Calculated properties

At the PET-MAD-S 1.6 (machine-learned potential) level, a neutral boron vacancy (V_{B}) (site 3 of 3) in NbW2MoB4 (Amm2, orthorhombic) (24-atom cell, from the pure elements) shows a defect formation energy of 1.22 eV.
At the HSE06 level, a neutral selenium vacancy (V_{Se}) (next to 1 Cd and 3 Hg) in CdHgSSe (Cm, monoclinic) (32-atom cell, from the pure elements) (remark: doubtful: it includes the strain energy of another functional's geometry) shows a defect formation energy of 1.73 eV.
According to MACE-MPA-0 (machine-learned potential), a neutral native antimony interstitial (Sb_{i}) in In7P6Sb (P1, triclinic) (28-atom cell, from the pure elements) has a defect formation energy of 2.79 eV.
According to optB88-vdW, a neutral selenium vacancy (V_{Se}) in YScSe2 (P-3m1, trigonal) (36-atom cell, from the pure elements) (remark: doubtful: it includes the strain energy of another functional's geometry) has a defect formation energy of 4.62 eV.
At the vdW-DF level, a neutral La-on-Ba antisite in BaLaBi (I4/mmm) (30-atom cell, from the pure elements) (remark: doubtful: it includes the strain energy of another functional's geometry) shows a defect formation energy of 0.61 eV.
At the r2SCAN level, a neutral zirconium-on-vanadium antisite (Zr_{V}) in ZrVO4 (P2/c, monoclinic) (24-atom cell, from the pure elements) shows a defect formation energy of -2.44 eV.
According to r2SCAN, a neutral palladium vacancy (V_{Pd}) in BaPd2Al (R-3m, rhombohedral) (52-atom cell, from the pure elements) has a defect formation energy of 1.45 eV.
According to rVV10, a neutral gold vacancy (V_{Au}) in AgAuS (P2_1/m, monoclinic) (36-atom cell, from the pure elements) has a defect formation energy of 0.65 eV.
According to r2SCAN, a neutral manganese-on-copper antisite (Mn_{Cu}) (4-fold site) in Mn3Cu3Se8 (R-3m, rhombohedral) (28-atom cell, from the pure elements) has a defect formation energy of -1.04 eV.
At the r2SCAN level, a neutral Te vacancy (next to 2 Nb and 3 Te) in a sheet of NbGeTe4 (36-atom cell, from the pure elements) (remark: doubtful: it includes the strain energy of another functional's geometry) shows a defect formation energy of 0.23 eV.
According to HSE06, a neutral zirconium vacancy (V_{Zr}) in Zr2InAl (P4/mmm, tetragonal) (32-atom cell, from the pure elements) (remark: doubtful: it includes the strain energy of another functional's geometry) has a defect formation energy of 1.95 eV.
At the PBEsol level, a neutral tin vacancy (V_{Sn}) in MgLaSn (I4/mmm, tetragonal) (30-atom cell, from the pure elements) shows a defect formation energy of 2.72 eV.
At the PBEsol level, a neutral Sc vacancy (13-fold site) in Sc8Te (P-62m) (27-atom cell, Te-rich) shows a defect formation energy of 2.06 eV.
At the r2SCAN level, a neutral Zr vacancy in HfZr2B6 (P-31m) (27-atom cell, from the pure elements) shows a defect formation energy of 5.68 eV.
At the SevenNet-l3i5 (machine-learned potential) level, the neutral boron interstitial (B_{i}) in Mo2CoNi (I4/mmm, tetragonal) (32-atom cell, from the pure elements) shows a defect formation energy of 0.22 eV.
At the rev-vdW-DF2 level, a neutral platinum vacancy (V_{Pt}) in SnPtS4 (P3m1, trigonal) (24-atom cell, from the pure elements) shows a defect formation energy of 3.67 eV.
At the PET-MAD-S 1.6 (machine-learned potential) level, a neutral titanium vacancy (V_{Ti}) in Hf3Ti2Ge3 (P6_3/mcm, hexagonal) (32-atom cell, from the pure elements) shows a defect formation energy of 2.51 eV.
According to WC, a neutral As vacancy in AlB2PAs2 (Imm2) (30-atom cell, from the pure elements) (remark: doubtful: it includes the strain energy of another functional's geometry) has a defect formation energy of 4.36 eV.
At the SevenNet-l3i5 (machine-learned potential) level, a neutral phosphorus-on-antimony antisite (P_{Sb}) in In4P3Sb (R3m, rhombohedral) (32-atom cell, from the pure elements) shows a defect formation energy of -0.43 eV.
According to HSE06, a neutral native cadmium interstitial (Cd_{i}) in Cd4Al6O12Te (I-43m, cubic) (46-atom cell, from the pure elements) (remark: doubtful: it includes the strain energy of another functional's geometry) has a defect formation energy of 2.67 eV.
At the PET-MAD-S 1.6 (machine-learned potential) level, a neutral tellurium-on-tin antisite (Te_{Sn}) in PbSnSeTe (P2/m, monoclinic) (32-atom cell, from the pure elements) shows a defect formation energy of 1.36 eV.
According to HSE06+D3(BJ), the neutral hydrogen interstitial (H_{i}) in Ca3Sb2S4Te2 (C2/m, monoclinic) (33-atom cell, from the pure elements) (remark: doubtful: it includes the strain energy of another functional's geometry) has a defect formation energy of 1.68 eV.
According to optB86b-vdW, a neutral nickel-on-aluminum antisite (Ni_{Al}) (next to 9 Al and 3 Ni) in NiCuAl2 (Cm, monoclinic) (36-atom cell, from the pure elements) (remark: doubtful: it includes the strain energy of another functional's geometry) has a defect formation energy of -0.48 eV.
According to HSE06, a neutral hafnium-on-magnesium antisite (Hf_{Mg}) in MgHf2O5 (Cmc2_1, orthorhombic) (32-atom cell, from the pure elements) has a defect formation energy of 2.21 eV.
According to PET-OMat-S (machine-learned potential), a neutral N vacancy (next to 2 Mg and 4 Zr) in MgZr4N5 (I4/m) (30-atom cell, from the pure elements) has a defect formation energy of 3.66 eV.
According to HSE06, a neutral lanthanum vacancy (V_{La}) in La2Ni3IrSn4 (P-4m2, tetragonal) (30-atom cell, from the pure elements) (remark: doubtful: it includes the strain energy of another functional's geometry) has a defect formation energy of 4.56 eV.
According to BEEF-vdW, a neutral Te vacancy (4-fold site) in Sr2Bi2O2Te3 (C2/m) (27-atom cell, from the pure elements) (remark: doubtful: it includes the strain energy of another functional's geometry) has a defect formation energy of 1.58 eV.
At the PBEsol level, a neutral iridium-on-vanadium antisite (Ir_{V}) in VIr2Co (P4/mmm, tetragonal) (32-atom cell, from the pure elements) shows a defect formation energy of 2.38 eV.
According to SevenNet-l3i5 (machine-learned potential), the neutral lithium interstitial (Li_{i}) in ThFe4P12 (Im-3, cubic) (34-atom cell, from the pure elements) has a defect formation energy of 0.67 eV.
At the HSE06 level, a neutral germanium vacancy (V_{Ge}) (4-fold site) in La2Rh4AlGe3 (P-4m2, tetragonal) (30-atom cell, from the pure elements) (remark: doubtful: it includes the strain energy of another functional's geometry) shows a defect formation energy of 1.82 eV.
According to PBEsol, the neutral hydrogen interstitial (H_{i}) in Ba2CuO4 (I4/mmm, tetragonal) (35-atom cell, from the pure elements) has a defect formation energy of -1.49 eV.
According to r²SCAN+SOC, a neutral tantalum vacancy (V_{Ta}) (site 3 of 5) in Ta11Nb (C2/m, monoclinic) (36-atom cell, Ta-rich) (remark: doubtful: it includes the strain energy of another functional's geometry) has a defect formation energy of 3.19 eV.